First-principles data

[G0W0@ωB97X-D3(BJ)//ωB97X-D3(BJ)] gaseous C2F2, name: difluoroacetylene: negative of the energy of occupied level 1 relative to vacuum, counted from the highest, degenerate levels grouped = 11.4 eV, negative of the energy of occupied level 2 relative to vacuum, counted from the highest, degenerate levels grouped = 17.9 eV, negative of the energy of occupied level 3 relative to vacuum, counted from the highest, degenerate levels grouped = 18.5 eV
[ωB97M-V//ωB97X-D3(BJ)] reactant complex of the gas-phase oxidative addition WCp2 + N2H4 → W(NH2)2Cp2, triplet (remark: not checked against measurements; strong spin-orbit coupling is left out): H(298 K) − ΣH(free reactants, 298 K) = -15.8 kJ mol⁻¹
[r²SCAN] amorphous In-Ga-Zn-O (In:Ga:Zn = 2:1:2), Zn atom (bonded to 4 O at 1.91 to 2.02 Å) (the 2nd highest in coupling of 3 such), defect-free, quenched sample 6 (remark: such values missed their lab check; a learned potential made the glass): ⁶⁷Zn NQCC (C_Q) = 15.6 MHz, asymmetry parameter of the nuclear quadrupole interaction = 0.26
[PBEsol on HSE06 geometries] amorphous HfO2 on an amorphous SiO2 substrate, interstitial O (charge +1; spin moment 1 μB; 0.6 Å into the amorphous HfO2 from the interface; nearest its centre are O at 0.0 Å, O at 1.3 Å and Hf at 2.4 Å) in a stack (remark: atoms' shifts narrowly missed their lab check; one small model of the interface; a lower structure may be missing): defect-induced O 1s core-level binding energy shift (initial-state approximation, single atom at 2.8 Å from the defect centre, higher-valued of 2 groups there) = 1.08 eV, change in initial-state Si 2p binding energy caused by the defect at one atom 2.8 Å from its centre = 0.62 eV, change in initial-state O 1s binding energy caused by the defect at one atom 2.9 Å from its centre = 0.26 eV, change in initial-state O 1s binding energy caused by the defect at one atom 3.1 Å from its centre = 0.28 eV, change in initial-state Hf 4f binding energy caused by the defect at one atom 3.2 Å from its centre = 0.14 eV, change in initial-state O 1s binding energy caused by the defect at one atom 3.2 Å from its centre = 0.12 eV
[rev-vdW-DF2 on r2SCAN+rVV10 geometries] amorphous SiO2 with one OH group per six Si atoms (Si36O75H6 model), reaction Si-O + HBr → Si-Br + H-O of one molecule with one Si-O bond, lowest found in a search over such bonds (remark: barely checked against measurements; the glass is a bond-switching model; probably about 0.2 eV too low, to judge by coupled cluster on molecules; a higher saddle may lie on the way): TS energy (relative to the isolated molecule and bare glass) = 0.61 eV
[harmonic transition-state theory on r2SCAN+rVV10//rev-vdW-DF2] reaction SiH3CH3* → SiH2CH3* + H* on Si-terminated MnP-type RhSi(011) (axes b < a < c) precovered with 8.8 CH3 per nm², 1.58 nm² cell (remark: the same calculation in rev-vdW-DF2 missed its lab check on clean surfaces' barriers; the layer has a lower arrangement that the search missed; the barrier may be too high, as the path starts above the reactants' lowest state; counts from the reactant's rearranged layer; the top may be too high, as its layer is in a higher form than the reactant's; the search may have missed a lower arrangement of the layer): decadic logarithm of the reactive sticking coefficient at 300 °C in the absence of blocking by the layer = -13.7
[HSE06 on r2SCAN geometries] amorphous In-Ga-Zn-O (In:Ga:Zn = 1:4:1), O atom (bonded to 3 Ga at 1.83 to 2.26 Å), defect-free, quenched sample 8 (remark: such values missed their lab check; a learned potential made the glass): electric quadrupole coupling constant C_Q of the O-17 nucleus = 6.86 MHz
[r²SCAN] Br-decorated Ge dangling-bond defect (two Ge-Ge back bonds, one Ge-O back bond) close to the Ge(001)-GeO2 interface, 0.8 Å into the Ge from interface 1 (remark: one site in one model; the site was built around H, so may be tight; a lower structure may be missing; not checked against measurements): E_bind of Br (isolated-atom reference, positive = stable against loss of the atom), same charge 0 with and without the atom = 2.09 eV, bromine binding energy referenced to the free atom for a Fermi level at the germanium valence band edge (positive when bound) = 2.09 eV, Br detachment energy to a free atom (electron chemical potential at Ge midgap, positive if bound) = 2.01 eV, energy required to remove Br as a free atom with EF at the bottom of the Ge conduction band = 1.88 eV
[DD-PBE0 on r2SCAN geometries] an extra Ge atom in organosilicate glass (SiCOH) with one methyl group to each Si, charge +1, Fermi level at mid-gap, mean over cells' lowest sites (remark: not checked against measurements; the glass is a bond-switching model): solution energy with a gas-phase Ge atom as reference = -0.55 eV
[RPBE + harmonic transition-state theory on rescaled r2SCAN geometries and vibrations] niobium trialuminide (I4/mmm), interstitial P (P_i) diffusion, in the slowest direction, along [001] (remark: not checked against measurements; most of the impurity would be trapped at vacancies, so a measured diffusivity would be lower): log₁₀ D (D in m²/s) at 100 °C = -16.4, log₁₀ D (D in m²/s) at 400 °C = -11.6, log₁₀ D (D in m²/s) at 800 °C = -9.4, apparent activation energy of the diffusion coefficient at 400 °C = 0.79 eV, log₁₀[D₀/(m² s⁻¹)] at 400 °C = -5.7
[r²SCAN] an N vacancy near the interface of SiO2 on the polar faces of GaN, 1.3 Å into the GaN from interface 1, the Ga face, (0001), of GaN against SiO2, at a site bonded to 4 Ga (remark: one site in one model; the defect moves or rebonds away from this site; includes a wider rearrangement of the stack; a lower state of another sort isn't counted; not converged with the cell's size; the same calculation in HSE06 missed its lab check): defect effective U parameter centered on charge state +2 = -0.47 eV
[r²SCAN] interstitial H close to the interface of HfO2 on the Ga-terminated (001) surface of GaAs, 0.7 Å into the amorphous HfO2 from interface 2, the lower cation-terminated (001) face of GaAs against HfO2, bonded to 1 O at charge +1, bonded to 1 O at charge -1, Fermi level at the VBM of GaAs, against H2 molecules (remark: one site in one model; the H stays a proton, with its electrons on the stack's own atoms; not checked against measurements): ΔEf, charge state 0 = 0.42 eV, ΔEf, charge state -1 = 1.44 eV
[DD-r2SCAN] baddeleyite (zirconium(IV) oxide), N_O, on the O site with 3 Zr neighbours at a mean 2.09 Å, net spin 0 μB at charge +5 and 1 μB at charge +4 (remark: it has rearranged away from the named sites; such values missed their lab check): vertical emission energy for recombination of a conduction band electron with the defect in charge state +5 = 3.50 eV
[r²SCAN] amorphous In-Zn-O with In:Zn = 1:1, O atom (bonded to 2 In and 2 Zn; 3.68 Å from the defect) at an O vacancy holding two H (charge 0; as two H on metals; the missing O was bonded to 3 In; nearest metals In at 1.9 Å, In at 2.3 Å, In at 2.4 Å, Zn at 3.2 Å and Zn at 3.3 Å) (remark: such values missed their lab check; a learned potential made the glass; includes a lasting rearrangement of the glass): electric quadrupole coupling constant C_Q of the O-17 nucleus = -1.33 MHz, asymmetry parameter of the nuclear quadrupole interaction = 0.64
[r2SCAN with HSE06 band edges] AlInP2 (P-4m2), Pt_In (remark: spin-orbit coupling matters here, and is left out; less sure for a partly filled d or f shell): (+1/0) donor level above the valence band = 0.56 eV, (+1/0) donor level below the conduction band = 1.71 eV, (0/-1) acceptor level above the valence band = 1.12 eV, (0/-1) acceptor level below the conduction band = 1.14 eV, (-1/-2) double acceptor level above the valence band = 1.72 eV, (-1/-2) double acceptor level below the conduction band = 0.55 eV
[r2SCAN ΔSCF on r2SCAN+rVV10 geometries] hydroxylated (0001) slab of hexagonal La2O3 (OH coverage: 10.0 nm⁻²), C atom (in C2H5Al; bonded to 2 H, C and Al) of the adsorbed product of the step O-H* + O-AlEt2* → (O)2AlEt* + C2H6 (earlier: AlEt3 monomer binds at O-H and loses Et as C2H6), coverage 0.83 per nm² (remark: its lab check passed, but had no case like this; one of several forms of this termination; the surface is metastable, as it has a lower form; the product may have lower forms; a little less sure, as it converged slowly): BE(C 1s) relative to E_vac of the surface prior to adsorption (single-line experimental calibration) = 287.27 eV